{"formula": "amorphous La32Lu30Al20Hf18 oxide", "xc": "r²SCAN with HSE06's shift", "remark": "a learned potential made the glass", "theoretical Tauc-plot optical bandgap [eV]": 5.419, "refractive index n at λ = 633 nm": 1.982}
{"formula": "amorphous Si91B9 oxynitride with 24% N", "xc": "r²SCAN with HSE06's shift", "remark": "a learned potential made the glass", "theoretical Tauc-plot optical bandgap [eV]": 5.554, "refractive index n at λ = 633 nm": 1.600}
{"formula": "amorphous La-Hf-Sr-O (cation ratio La:Hf:Sr = 61:20:19)", "xc": "r²SCAN with HSE06's shift", "remark": "a learned potential made the glass", "theoretical Tauc-plot optical bandgap [eV]": 4.994, "refractive index n at λ = 633 nm": 2.028}
{"formula": "amorphous Si50Sr30Ti20 oxide", "xc": "r²SCAN with HSE06's shift", "remark": "a learned potential made the glass", "theoretical Tauc-plot optical bandgap [eV]": 4.702, "refractive index n at λ = 633 nm": 1.700}
{"formula": "amorphous Si16.1B14.4Al10.7O36.4N22.3", "xc": "r²SCAN with HSE06's shift", "remark": "a learned potential made the glass", "theoretical Tauc-plot optical bandgap [eV]": 5.261, "refractive index n at λ = 633 nm": 1.706}
{"formula": "amorphous As34Ge26Se40", "xc": "r²SCAN with HSE06's shift", "remark": "a learned potential made the glass; this method failed a lab check: Tauc gap, between like materials", "theoretical Tauc-plot optical bandgap [eV]": 1.229}
{"formula": "amorphous Si-Zr-B-O (cation ratio Si:Zr:B = 62:23:15)", "xc": "r²SCAN with HSE06's shift", "remark": "a learned potential made the glass", "theoretical Tauc-plot optical bandgap [eV]": 5.922, "refractive index n at λ = 633 nm": 1.633}
{"formula": "amorphous Se-Te-Sb (14 at.% Te and 6 at.% Sb, balance Se)", "xc": "r²SCAN with HSE06's shift", "remark": "a learned potential made the glass; this method failed a lab check: Tauc gap, between like materials", "theoretical Tauc-plot optical bandgap [eV]": 1.014}
{"formula": "amorphous Ta-Ga-Ti-O (cation ratio Ta:Ga:Ti = 38:37:25)", "xc": "r²SCAN with HSE06's shift", "remark": "a learned potential made the glass", "theoretical Tauc-plot optical bandgap [eV]": 4.459, "refractive index n at λ = 633 nm": 2.058}
{"formula": "amorphous Ta-Ti-La-O (cation ratio Ta:Ti:La = 66:25:9)", "xc": "r²SCAN with HSE06's shift", "remark": "a learned potential made the glass", "theoretical Tauc-plot optical bandgap [eV]": 4.388, "refractive index n at λ = 633 nm": 2.151}
{"formula": "amorphous Al89Nb11 oxide", "xc": "r²SCAN with HSE06's shift", "remark": "a learned potential made the glass", "theoretical Tauc-plot optical bandgap [eV]": 4.462, "refractive index n at λ = 633 nm": 1.773}
{"formula": "amorphous Si21.2B18.8O39N21", "xc": "r²SCAN with HSE06's shift", "remark": "a learned potential made the glass", "theoretical Tauc-plot optical bandgap [eV]": 5.151, "refractive index n at λ = 633 nm": 1.660}
{"formula": "amorphous (Si0.93Zr0.07)O2", "xc": "r²SCAN with HSE06's shift", "remark": "a learned potential made the glass", "theoretical Tauc-plot optical bandgap [eV]": 5.841, "refractive index n at λ = 633 nm": 1.502}
{"formula": "amorphous In-Sn-Si-O (cation ratio In:Sn:Si = 49:39:12)", "xc": "r²SCAN with HSE06's shift", "remark": "a learned potential made the glass", "theoretical Tauc-plot optical bandgap [eV]": 2.453, "refractive index n at λ = 633 nm": 2.014}
{"formula": "amorphous Hf-Y-Si-O (cation ratio Hf:Y:Si = 71:19:10)", "xc": "r²SCAN with HSE06's shift", "remark": "a learned potential made the glass", "theoretical Tauc-plot optical bandgap [eV]": 5.558, "refractive index n at λ = 633 nm": 2.036}
{"formula": "amorphous Sb35Te37Se28", "xc": "r²SCAN with HSE06's shift", "remark": "a learned potential made the glass; this method failed a lab check: Tauc gap, between like materials", "theoretical Tauc-plot optical bandgap [eV]": 0.841}
{"formula": "amorphous Hf-Ta-Al-Zr-O (cation ratio Hf:Ta:Al:Zr = 36:29:18:17)", "xc": "r²SCAN with HSE06's shift", "remark": "a learned potential made the glass", "theoretical Tauc-plot optical bandgap [eV]": 4.880, "refractive index n at λ = 633 nm": 2.084}
{"formula": "amorphous Si-Mg-O (cation ratio Si:Mg = 76:24)", "xc": "r²SCAN with HSE06's shift", "remark": "a learned potential made the glass", "theoretical Tauc-plot optical bandgap [eV]": 6.507, "refractive index n at λ = 633 nm": 1.508}
{"formula": "amorphous Zr-Si-Al-Hf-O (cation ratio Zr:Si:Al:Hf = 41:26:23:10)", "xc": "r²SCAN with HSE06's shift", "remark": "a learned potential made the glass", "theoretical Tauc-plot optical bandgap [eV]": 5.471, "refractive index n at λ = 633 nm": 1.898}
{"formula": "amorphous Al42Zr26Si25Ti7 oxide", "xc": "r²SCAN with HSE06's shift", "remark": "a learned potential made the glass", "theoretical Tauc-plot optical bandgap [eV]": 4.690, "refractive index n at λ = 633 nm": 1.803}
{"formula": "amorphous Ta-La-O (cation ratio Ta:La = 59:41)", "xc": "r²SCAN with HSE06's shift", "remark": "a learned potential made the glass", "theoretical Tauc-plot optical bandgap [eV]": 4.930, "refractive index n at λ = 633 nm": 2.060}
{"formula": "amorphous Ti-La-O (cation ratio Ti:La = 67:33)", "xc": "r²SCAN with HSE06's shift", "remark": "a learned potential made the glass", "theoretical Tauc-plot optical bandgap [eV]": 4.293, "refractive index n at λ = 633 nm": 2.261}
{"formula": "amorphous (Al0.69Y0.31)2O3", "xc": "r²SCAN with HSE06's shift", "remark": "a learned potential made the glass", "theoretical Tauc-plot optical bandgap [eV]": 5.734, "refractive index n at λ = 633 nm": 1.781}
{"formula": "amorphous Te-Si (37 at.% Si, balance Te)", "xc": "r²SCAN with HSE06's shift", "remark": "a learned potential made the glass; this method failed a lab check: Tauc gap, between like materials", "theoretical Tauc-plot optical bandgap [eV]": 1.144}
{"formula": "amorphous Si77Ge18Al5 oxide", "xc": "r²SCAN with HSE06's shift", "remark": "a learned potential made the glass", "theoretical Tauc-plot optical bandgap [eV]": 5.807, "refractive index n at λ = 633 nm": 1.505}
{"formula": "amorphous Hf-Y-Si-O (cation ratio Hf:Y:Si = 48:33:19)", "xc": "r²SCAN with HSE06's shift", "remark": "a learned potential made the glass", "theoretical Tauc-plot optical bandgap [eV]": 5.753, "refractive index n at λ = 633 nm": 1.952}
{"formula": "amorphous Si29.6Al12.1O20.4N37.9", "xc": "r²SCAN with HSE06's shift", "remark": "a learned potential made the glass", "theoretical Tauc-plot optical bandgap [eV]": 4.906, "refractive index n at λ = 633 nm": 1.870}
{"formula": "amorphous La-Ti-Ge-O (cation ratio La:Ti:Ge = 46:28:26)", "xc": "r²SCAN with HSE06's shift", "remark": "a learned potential made the glass", "theoretical Tauc-plot optical bandgap [eV]": 4.872, "refractive index n at λ = 633 nm": 2.029}
{"formula": "amorphous Hf66Sc20Zr14 oxide", "xc": "r²SCAN with HSE06's shift", "remark": "a learned potential made the glass", "theoretical Tauc-plot optical bandgap [eV]": 5.438, "refractive index n at λ = 633 nm": 2.099}
{"formula": "amorphous Sn-Si-W-Ga-O (cation ratio Sn:Si:W:Ga = 52:21:20:7)", "xc": "r²SCAN with HSE06's shift", "remark": "a learned potential made the glass", "theoretical Tauc-plot optical bandgap [eV]": 3.721, "refractive index n at λ = 633 nm": 1.889}
{"formula": "amorphous Ta-Al-Hf-O (cation ratio Ta:Al:Hf = 59:25:16)", "xc": "r²SCAN with HSE06's shift", "remark": "a learned potential made the glass", "theoretical Tauc-plot optical bandgap [eV]": 4.824, "refractive index n at λ = 633 nm": 1.979}
{"formula": "amorphous Si-Mg-B-O (cation ratio Si:Mg:B = 50:39:11)", "xc": "r²SCAN with HSE06's shift", "remark": "a learned potential made the glass", "theoretical Tauc-plot optical bandgap [eV]": 6.087, "refractive index n at λ = 633 nm": 1.569}